Computed values

When Cu₂Sb (dicopper antimonide) in C2/m is calculated with r²SCAN+rVV10, the electric field gradient Vzz at Sb is -5.63 ×10²¹ V/m², the EFG asymmetry parameter η at the Sb site is 0.77, the size of the Sb NMR quadrupolar coupling CQ is 73.9 MHz and the highest ν_NQR(Sb) is 20.3 MHz.